[MACE-MPA-0 (machine-learned potential)] rhombohedral Eu2InAl3 in R-3m: bulk modulus K = 46 GPa
[optB88-vdW] Hf3SnO8 in P-4m2 (remark: doubtful: it includes the strain energy of another functional's geometry): E_f = -3.3 eV/atom